| compound | symmetry | functional | remark | enthalpy of mixing ΔH_mix from the Cm end members In4BP5 and Al4BP5 [meV per atom] |
|---|---|---|---|---|
| monoclinic Al2In2BP5 | Cm | SevenNet-0 (machine-learned potential) | doubtful: the cell and its end members may not have kept one structure | -4.401 |